Simulation summary

GeO4Pb2 (P1); r²SCAN+rVV10 (remark: without LO-TO splitting); ω_max(Γ) 720 cm^-1
Hf3Mg2 (R-3m); MACE-MPA-0 (machine-learned potential) (remark: without LO-TO splitting); ω_max(Γ) 295 cm^-1
Lu2NiZn (Amm2); DFT (PBEsol) (remark: without LO-TO splitting); ω_max(Γ) 192 cm^-1
CF2N2Sr2 (P-3m1), uniaxial strain ε = -0.5% along [1-100]; SevenNet-l3i5 (machine-learned potential) (remark: without LO-TO splitting); ω_max(Γ) 2136 cm^-1
CdClI (P3m1); rVV10 (remark: without LO-TO splitting); ω_max(Γ) 179 cm^-1
FHOZn (Pnma), +1.5% shear deformation between [100] and [010]; PET-OMat-S (machine-learned potential) (remark: without LO-TO splitting); ω_max(Γ) 3532 cm^-1
HgHfF6 (Fm-3m); DFT (r2SCAN) (remark: without LO-TO splitting); ω_max(Γ) 663 cm^-1
Ge4SSeTe2 (R3m), at 3 GPa; PET-MAD-S 1.6 (machine-learned potential) (remark: without LO-TO splitting); ω_max(Γ) 243 cm^-1
Au3Te4V (P-43m); vdW-DF (remark: without LO-TO splitting); ω_max(Γ) 220 cm^-1
AlFBrI (R3m), on the lattice of ScFBrI; BEEF-vdW (remark: without LO-TO splitting); ω_max(Γ) 342 cm^-1
Al2Pd (P-62m); hybrid DFT (HSE06) (remark: without LO-TO splitting); ω_max(Γ) 369 cm^-1
N2TaZr (Pmc21); DFT (PBEsol) (remark: without LO-TO splitting); ω_max(Γ) 609 cm^-1
Ba3O9Sc2W (P-3m1); DFT (r2SCAN) (remark: without LO-TO splitting); ω_max(Γ) 816 cm^-1
Nb3S5Se (P3m1); rVV10 (remark: without LO-TO splitting); ω_max(Γ) 371 cm^-1
FeGa5La (P4/mmm); DFT (PBEsol) (remark: not the ground state; doubtful; without LO-TO splitting); ω_max(Γ) 244 cm^-1
AlGa2InP4 (Amm2), same cell size and shape as InAlGa2As4; PET-OMAD-S (machine-learned potential) (remark: without LO-TO splitting); ω_max(Γ) 345 cm^-1
elpasolite Cs2CuF6K, -2.4% (111) biaxial strain, out-of-plane dimension fixed; DFT (r2SCAN) (remark: without LO-TO splitting); ω_max(Γ) 513 cm^-1
Ga3InPSb3 (P3m1); GAM (remark: without LO-TO splitting); ω_max(Γ) 316 cm^-1
GaInO6Sc2 (P-3m1), uniaxial strain ε = -2% along [0001]; DFT (PBEsol) (remark: without LO-TO splitting); ω_max(Γ) 660 cm^-1
Br4InKTl2 (P2/m), biaxial ε_∥ = -1.6%, (100) plane; DFT (PBEsol) (remark: without LO-TO splitting); ω_max(Γ) 122 cm^-1
cubic Cs2NaAlF6 (Fm-3m), +1% biaxial strain in the (001) plane; DFT (r2SCAN) (remark: without LO-TO splitting); ω_max(Γ) 531 cm^-1
Cd3HgZn2Te6 (P3m1), at 1.5 GPa; DFT (r2SCAN) (remark: without LO-TO splitting); ω_max(Γ) 195 cm^-1
LaRuC2 (Cmcm); PET-OMat-S (machine-learned potential) (remark: without LO-TO splitting); ω_max(Γ) 1256 cm^-1
Mg2HgN2 (I4/mmm); DFT (r2SCAN) (remark: without LO-TO splitting); ω_max(Γ) 649 cm^-1